DFT results

[r²SCAN, quasi-harmonic to first order] Y2AgZn16 [R3m]: mean linear thermal expansion coefficient at 300 K from r2SCAN = 18.5 10⁻⁶/K, r2SCAN-calculated mean Grüneisen constant at 300 K = 2.02, r2SCAN thermal pressure coefficient at 300 K = 5.16 MPa/K
[r²SCAN, quasi-harmonic to first order] YNi₂Ga₅ [Immm, No. 71]: mean linear thermal expansion coefficient at 300 K from r2SCAN = 14.48 10⁻⁶/K, r²SCAN mean coefficient of linear thermal expansion (CLTE) between 300 and 1000 K = 15.1 10⁻⁶/K, r2SCAN-calculated mean Grüneisen constant at 300 K = 1.84, r2SCAN thermal pressure coefficient at 300 K = 4.55 MPa/K
[r²SCAN, quasi-harmonic to first order] ZnMnSnO₄ [P4₁22, No. 91]: mean linear thermal expansion coefficient at 300 K from r2SCAN = 6.7 10⁻⁶/K, r²SCAN mean coefficient of linear thermal expansion (CLTE) between 300 and 1000 K = 8.1 10⁻⁶/K, r2SCAN-calculated mean Grüneisen constant at 300 K = 1.11, r2SCAN thermal pressure coefficient at 300 K = 3.04 MPa/K
[r²SCAN, quasi-harmonic to first order] U2RhC2 [I4/mmm]: mean linear thermal expansion coefficient at 300 K from r2SCAN = 6.8 10⁻⁶/K, r²SCAN mean coefficient of linear thermal expansion (CLTE) between 300 and 1000 K = 7.5 10⁻⁶/K, r2SCAN-calculated mean Grüneisen constant at 300 K = 1.34, r2SCAN thermal pressure coefficient at 300 K = 3.24 MPa/K
[r²SCAN, quasi-harmonic to first order] Al₂Ge₂O₇ [C2/c, No. 15]: mean linear thermal expansion coefficient at 300 K from r2SCAN = 2.5 10⁻⁶/K, r²SCAN mean coefficient of linear thermal expansion (CLTE) between 300 and 1000 K = 4.1 10⁻⁶/K, r2SCAN-calculated mean Grüneisen constant at 300 K = 0.36, r2SCAN thermal pressure coefficient at 300 K = 0.87 MPa/K
[r²SCAN, quasi-harmonic to first order] SrGd₂O₄ [Pnma, No. 62]: mean linear thermal expansion coefficient at 300 K from r2SCAN = 11.3 10⁻⁶/K, r²SCAN mean coefficient of linear thermal expansion (CLTE) between 300 and 1000 K = 12.33 10⁻⁶/K, r2SCAN-calculated mean Grüneisen constant at 300 K = 1.48, r2SCAN thermal pressure coefficient at 300 K = 3.46 MPa/K
[r²SCAN, quasi-harmonic to first order] Sm3Mg4Ga4 [Immm]: mean linear thermal expansion coefficient at 300 K from r2SCAN = 14.45 10⁻⁶/K, r²SCAN mean coefficient of linear thermal expansion (CLTE) between 300 and 1000 K = 15.1 10⁻⁶/K, r2SCAN-calculated mean Grüneisen constant at 300 K = 1.47, r2SCAN thermal pressure coefficient at 300 K = 2.58 MPa/K
[r²SCAN, quasi-harmonic to first order] La₂Al₂Ge₃ [C2/m, No. 12]: mean linear thermal expansion coefficient at 300 K from r2SCAN = 11.66 10⁻⁶/K, r²SCAN mean coefficient of linear thermal expansion (CLTE) between 300 and 1000 K = 12.2 10⁻⁶/K, r2SCAN-calculated mean Grüneisen constant at 300 K = 1.47, r2SCAN thermal pressure coefficient at 300 K = 2.43 MPa/K